Calculated properties

Calculations on an orthorhombic YNiGe2(001) slab (Cmcm) (4.1-Å-thick slab) with DFT (LDA) (remark: doubtful: it includes the strain energy of another functional's geometry) yield a specific surface energy of 1.5 J/m².

Calculations on the (100) surface of BaMnN3 (Cmcm) (4.2 Å film) with DFT (r2SCAN) yield a specific surface energy of 0.9 J/m².

With HSEsol, we obtain for the (110) surface of MgGa2GeO6 (C2/c) (12.9 Å film) (remark: doubtful: it includes the strain energy of another functional's geometry) a specific surface energy of 1.1 J/m².

Calculations on the (110) surface of Ru2RhAl3 (P4/mmm) (6.3 Å film) with HISS+SOC (remark: doubtful: it includes the strain energy of another functional's geometry) yield a specific surface energy of 2.5 J/m².

Calculations on a tetragonal Zr2MoAu(110) slab (P4/mmm) (9.6-Å-thick slab) with LDA (VWN) (remark: doubtful: it includes the strain energy of another functional's geometry) yield a specific surface energy of 2.0 J/m².

Calculations on the (11-20) surface of MnFe2Ni (P3m1) (6.1 Å film) with hybrid DFT (HSE06) (remark: doubtful: it includes the strain energy of another functional's geometry) yield a specific surface energy of 1.3 J/m².

With DFT (r2SCAN), we obtain for the (001) surface of NbPtAu (Cmcm) (11.6 Å film) a specific surface energy of 2.0 J/m².

With DFT (LDA), we obtain for a trigonal Pd3AgCu2(10-10) slab (P-3m1) (4.7-Å-thick slab) (remark: doubtful: it includes the strain energy of another functional's geometry) a specific surface energy of 2.2 J/m².

Calculations on an orthorhombic Nb5Te(010) slab (Cmmm) (20.6-Å-thick slab) with r²SCAN+SOC (remark: doubtful: it includes the strain energy of another functional's geometry) yield a specific surface energy of 2.9 J/m².

Calculations on a rhombohedral Co2AgSn4(10-11) slab (R-3m) (10.7-Å-thick slab) with hybrid DFT (HSE06) (remark: doubtful: it includes the strain energy of another functional's geometry) yield a specific surface energy of 1.0 J/m².

Calculations on a tetragonal Hf4RhCu(101) slab (P4/mmm) (12.2-Å-thick slab) with WC (remark: doubtful: it includes the strain energy of another functional's geometry) yield a specific surface energy of 2.5 J/m².

Calculations on a hexagonal ScPdGa(11-20) slab (P-6m2) (10.9-Å-thick slab) with HSEsol (remark: doubtful: it includes the strain energy of another functional's geometry) yield a specific surface energy of 1.8 J/m².

With PET-OMAD-S (machine-learned potential), we obtain for a tetragonal HgS(100) slab (P42/mnm) (14.3-Å-thick slab) a specific surface energy of 0.1 J/m².

Calculations on an orthorhombic MnSbS2Cl(010) slab (Pnma) (3.8-Å-thick slab) with DFT (r2SCAN) (remark: not the ground state) yield a specific surface energy of 0.2 J/m².

Calculations on a trigonal Na3InCl6(0001) slab (12.4-Å-thick slab) with hybrid DFT (HSE06) yield a specific surface energy of 0.1 J/m².

With DFT (r2SCAN), we obtain for a monoclinic NiPS(100) slab (P21/c) (11.0-Å-thick slab) a specific surface energy of 0.3 J/m².